bare Si(100), with buckled dimers (p(2×2)), C atom (bonded to 3 H and O) of intact adsorbed SiMe3(OMe), coverage 0.85 per nm² by r²SCAN on r²SCAN+rVV10 geometries (remark: at best metastable, as a reacted form is lower) → Bader charge of C (ground state) 0.35 e
the gas-phase ion-pair formation e⁻ + CuH(hfac) → Cu(hfac)⁺ + H⁻ + e⁻, hfac: hexafluoroacetylacetonato by ωB97M-V//ωB97X-D3(BJ) (remark: not checked against measurements) → thermochemical threshold energy at 0 K 9.87 eV
α-quartz SiO₂ [P3₂21, No. 154], S_O–Fᵢ complex, charge +1, atom: F with 1 S at 1.63 Å, part of the defect by PBEsol ΔSCF on r²SCAN geometries (remark: such values missed their lab check, which had only other elements; less sure, as charge may have moved towards the hole) → core-level F 1s binding-energy shift (relative to F on O's site at charge +1) -2.22 eV
gas-phase reaction Si(OMe)3(OiPr) → Si(OMe)3 + OiPr by r²SCAN-D4//PBE0-D3(BJ) (remark: not checked against measurements) → bond dissociation enthalpy at 298 K 491.2 kJ/mol
β-Si₃N₄(0001) surface with 6.0 NH₂ and 6.0 NH groups per nm², etch step (*N)2(*NH)SiF + MeOH(g) → (*N)2SiF(OCH3)···*NH2 (MeOH adding across the Si-N back bond (to *NH)), 1.50 nm² slab cell by transition-state theory on rev-vdW-DF2//r²SCAN+rVV10 (remark: r2SCAN+rVV10 missed its lab check on barriers) → log10 of the rate of crossing the barrier in s⁻¹ (from the gas at 1 Torr, per free site, 25 °C) -21.6, log10 of the rate of crossing the barrier in s⁻¹ (from the gas at 1 Torr, per free site, 250 °C) -11.9, log10 of the rate of crossing the barrier in s⁻¹ (from the gas at 1 Torr, per free site, 600 °C) -6.5, log10 of the rate constant of crossing the barrier in s⁻¹ (from the adsorbed state, 25 °C) -17.5, log10 of the rate constant of crossing the barrier in s⁻¹ (from the adsorbed state, 250 °C) -5.0, log10 of the rate constant of crossing the barrier in s⁻¹ (from the adsorbed state, 600 °C) 1.6
amorphous HfO₂ with 6.7 OH groups/nm², C atom (in CH3O3S; bonded to 3 H and S) of reacted MeSO3H (split into CH3O3S (on Hf) and H (on O)), surface coverage 0.84 nm⁻² by PBEsol ΔSCF on r²SCAN+rVV10 geometries (remark: its lab check passed, but had no case like this; one small patch, and a learned potential made the glass; other products may be lower) → core-level C 1s binding energy (from the vacuum level of the adsorbate-free surface, calibrated to one measured line) 290.31 eV
bare CoSi₂(111) slab whose topmost trilayer is Si–Co–Si, surface Si atom (bonded to 3 Co and 3 Si, and to Cl of the adsorbate; 0.1 Å below the adsorbate-free surface's top heavy atom) beside reacted SiMeCl3 (split into CH3Cl2Si (on Co and Si) and Cl (on Co and Si)), surface coverage 0.91 nm⁻² by RPBE ΔSCF on r²SCAN+rVV10 geometries (remark: its lab check passed, but had no case like this; other products may be lower) → core-level Si 2p3/2 binding energy (from the Fermi level, calibrated to one measured line) 99.63 eV, core-level Si 2p3/2 binding-energy shift (relative to the substrate's own line) 0.14 eV
β-Ga₂O₃, N_O, charge 0, spin 1/2, on the O site with 3 Ga at a mean 1.87 Å, about Cs symmetry, nucleus: Ga with 4 O at 1.83 to 1.86 Å, 3.39 Å from the atom with the most spin, mean of 2 alike by DD-PBE0 on HSE06 geometries (remark: the isotropic part lacks core polarization) → isotropic ⁶⁹Ga hyperfine coupling a -6.12 MHz, axial ⁶⁹Ga hyperfine coupling b (A∥ = a + 2b) 0.39 MHz
Si in place of Hf at the 180° domain wall on (110) in polar orthorhombic (Pca21) HfO2, with the tetragonal pattern reversed and the polar layers in register, charge 0, defect at (0, 0, 0) of the non-polar parent's cell, one defect per 73 Å² of wall by LDA on r²SCAN+rVV10 geometries (remark: not checked against measurements) → size of its energy difference between the two domains 0.000 eV
wurtzite-type ZnO(101̄0), clean surface, ligand transfer O* + Htfac → O-H* + tfac* (tfac = trifluoroacetylacetonate), which hands tfac to a top Zn atom (originally bonded to 3 O), 1.34 nm² slab cell by r²SCAN+rVV10 → length of the new O-Zn bond in the product 2.03 Å, length of the new H-O bond in the product 0.99 Å
the gas-phase reaction MoOF4 + SiH(OSiH3)3 → MoH(OSi(OSiH3)3)F4, second reactant: a molecular model of a hydride; surface modeled: silica by ωB97X-D3(BJ) → Hirshfeld charge on the Mo in the first reactant 1.13 e, Si-H distance (reacting bond in the second reactant) 1.47 Å, Si-H Mayer bond order (reacting bond in the second reactant) 0.97, Hirshfeld charge on the Si at the reaction site in the second reactant 0.56 e
one Ti atom on a substrate-free 1H-NbS₂ single layer with an isolated S vacancy in the upper atomic plane of S by rev-vdW-DF2 (remark: not checked against measurements) → barrier to pass through the sheet from where it lands (from above) 1.46 eV, barrier to pass through the sheet from where it lands (from below) 2.00 eV